Computed values

formula, symmetry, system, theory, volume [Å³ per atom]
In4GaAsSb4, Imm2, -0.8% biaxial strain in the (001) plane, PET-OMat-S (machine-learned potential), 33.5
LiIrPb2O6, R3, -, DFT-HSE06, 12.4